- the gas-phase abstraction MoF6 + SiH3 → MoF5 + SiH3F: collision theory for hard spheres 5 Å across (remark: not checked against measurements; no saddle was found, and the real rate may be far lower) upper bound on log10(k∞/cm³ molecule⁻¹ s⁻¹) at 100 °C -9.4, upper bound on log10(k∞/cm³ molecule⁻¹ s⁻¹) at 200 °C -9.3, upper bound on log10(k∞/cm³ molecule⁻¹ s⁻¹) at 300 °C -9.3, upper bound on log10(k∞/cm³ molecule⁻¹ s⁻¹) at 400 °C -9.2
- gas-phase ligand-exchange TS for ZnCl2 + Si2H6 → ZnHCl + SiH3SiH2Cl, reaction path with 2S+1 = 1: ωB97X-D3(BJ) r(Zn–Cl) for the bond being broken 2.33 Å, Mayer bond order of the breaking Zn–Cl bond 0.53, r(Si–H) for the bond being broken 1.76 Å, Mayer bond order of the breaking Si–H bond 0.41, length of the developing zinc–hydrogen bond 1.65 Å, Mayer bond order (MBO) of the Zn–H bond being formed 0.54
- a-In–Ga–Zn–O with cation ratio In:Ga:Zn = 3:1:1, O atom (bonded to 2 In and 2 Zn; to 2 In and 1 Zn without the defect; 3.42 Å from the defect) at interstitial H (charge -1; as a hydroxyl; nearest metals Zn at 2.5 Å, Ga at 2.5 Å, Zn at 2.5 Å, In at 2.6 Å and In at 2.8 Å): HSE06 on r2SCAN geometries (remark: such values missed their lab check; a learned potential made the glass; it may ionize in a larger cell; metals trap two of the electrons, and in HSE06 such forms are almost never as stable as charge +1; includes a lasting rearrangement of the glass) C_Q (e²qQ/h) of ¹⁷O 3.71 MHz
- freestanding ZrO2 membrane with (-111) faces and 2 cation layers, derived from the monoclinic P21/c polymorph, lattice relaxed parallel to the surface, original as-cut areas, both faces bare: r2SCAN+rVV10 (remark: the same calculation in HSE06 missed its lab check; the k-mesh can miss a band edge) ionization energy from the bulk VBM averaged over both surfaces 7.12 eV